First-principles data

Q: What does a fit to the RPA's screening (on r²SCAN's bands) give for AgZn2AlSe4 (I-42m)?
A: The inverse range of the dielectric screening is 1.21 Å⁻¹.